Computed values

Formula, Space group, Case, Method, Remark, Result
Ni3Ti-type TiPd₃, -, -, HSE06 hybrid DFT, -, N(E) within ~0.4 eV of EF 0.269 states/eV per atom
CdSe, #225, "Pt-on-Cd substitution, on 1 of 27 sublattice sites", optB88-vdW, doubtful: it includes the strain energy of another functional's geometry, substitutional energy 0.7 eV
TaNb₆Co₆(10-11) surface, #166, film 12.6 angstroms in thickness, r2SCAN meta-GGA, -, workfunction 4.1 eV
ordered CaS₀.₈Se₀.₂, #12, -, DFT (PBEsol), doubtful, electron band mass 0.39 m_e
CoRu₂PtNi₃, #44, -, PET-OMat-S (machine-learned potential), -, formation energy 0.1 eV per atom
Co₃Pt₄Ni(100) surface, #139, film 9.4 angstroms in thickness, r2SCAN meta-GGA, -, workfunction 5.0 eV
TaMoC₂, #3, -, r2SCAN+SOC, -, N(E) within ~0.4 eV of EF 0.565 states/eV per atom
HfMoZr₆O₁₆, #23, -, r2SCAN meta-GGA, -, magnetization M 0.1 μB per atom
K₂Au₂ZrTe₄, #21, -, revTPSS, -, formation energy -0.7 eV per atom
2H delafossite AgAlO₂, -, -, HISS, -, computed smallest direct gap 4.906 eV
Pt₅InBi, #123, "neutral missing In atom, 28-atom simulation cell, with respect to the elemental phases", WC, doubtful: it includes the strain energy of another functional's geometry, E_f 2.7 eV
Mg₃Cd₃S₅Se, #6, "Bi-on-Mg substitution (site 3 of 3), on 1 of 6 sublattice sites", r2SCAN+rVV10, -, computed widest band gap in the vicinity of the Fermi level 0.997 eV; computed energy separation between the highest filled and lowest empty states 0.099 eV
NbW₃S₆Se₂, #44, "neutral missing W atom (next to 3 S and 3 Se), 24-atom simulation cell", r2SCAN+D3(BJ), -, N(E) within ~0.4 eV of EF 0.355 states/eV per atom
CdHg2SeTe2, C2, -, r2SCAN meta-GGA, -, atomic volume 31 Å^3/atom
Y₅Sc₃As₈, #166, -, HSE06 hybrid DFT, -, formation energy -1.7 eV per atom
Ca₅Ga₂N₄, #14, "Sc-on-Ca substitution (site 3 of 3), on 1 of 20 sublattice sites", r2SCAN meta-GGA, -, substitutional energy -1.9 eV